Calculated properties

With DFT-r2SCAN, we obtain for the neutral As self-interstitial (As_i) in In2Al2AsSb3 (P1) (32-atom host supercell) a net spin magnetic moment per cell of 1 μB and a largest local magnetic moment (spin contribution) of 0.243 μB.

Calculations on a neutral Te-on-Ag antisite (TeAg) in Rb5AgO2Te (P4/mmm) (36-atom host supercell) with DFT-PBEsol yield a net spin magnetic moment per cell of 1 μB and a largest local magnetic moment (spin contribution) of 0.228 μB.

Calculations on Rh substituting for Ta in 2H-TaS2 (P63/mmc) (1 in 8) with DFT (LDA) (remark: doubtful: it includes the strain energy of another functional's geometry) yield a substitution energy of 1.60 eV.

Calculations on a sheet of ScSeCl with HSE12 yield an IP of 6.81 eV.

With r2SCAN-L, we obtain for Ta incorporated on the Pt sublattice (TaPt) in Cu3Au-type PtCu3 (substitution level 1/8) a near-Fermi-level density of states (DOS, window half-width ≈ 0.4 eV) of 0.444 states/eV per atom.

With DFT-HSE06, we obtain for Pd3CuAu4 (Cmmm) a calculated bandgap of 0.00 eV.

Calculations on Au6Si (P4/mmm) with TM yield a near-Fermi-level density of states (DOS, window half-width ≈ 0.4 eV) of 0.321 states/eV per atom.

Calculations on MnRuNiGa (F-43m) with DFT (LDA) yield a V/N of 12.1 Å³/atom.

With vdW-DF3-opt1, we obtain for LiMgLa2Au4Zn4 (C2/m) a near-Fermi-level density of states (DOS, window half-width ≈ 0.4 eV) of 0.533 states/eV per atom.

With DFT-PBEsol, we obtain for the (100) surface of Cd2Hg2ZnS5 (I-4m2) (8.1 Å film) a specific surface energy of 0.35 J m-2.

With DFT (LDA), we obtain for Sr3Sn12P2Se13 (P1) (two dopants in close proximity) a calculated energy gap between occupied and unoccupied states of 0.000 eV.

Calculations on the (0 1 0) surface of Sn3Ge5C2 (Imm2) (7.7 Å thick layer) with DFT-PBEsol yield a vacuum work function of 4.46 eV.